{"formula": "lanthanum yttriate (LaYO₃)", "sg": "#73", "xc": "r2SCAN meta-GGA", "formation energy [eV per atom]": -3.75}
{"formula": "Ba₅Al₅Sn", "sg": "#187", "case": "neutral vacant tin site, Sn-rich", "xc": "r2SCAN meta-GGA", "unrelaxed formation energy [eV]": 2.50}
{"formula": "4H-carborundum", "case": "vacant carbon site neighboring substitutional oxygen on the carbon site", "xc": "HSE06 hybrid DFT", "transition level above valence band (+4/+2) [eV]": 0.27, "transition level below conduction band (+4/+2) [eV]": 2.87, "transition level above valence band (+2/+1) [eV]": 1.29, "transition level below conduction band (+2/+1) [eV]": 1.85, "transition level above valence band (+1/0) [eV]": 1.69, "transition level below conduction band (+1/0) [eV]": 1.45}
{"formula": "Sr₂SnVO₆", "sg": "#14", "case": "(010) facet, top layer O, then O and Sr₂SnVO₂", "xc": "r2SCAN+U", "moment within spheres of topmost atoms (V) [μB]": 0.71}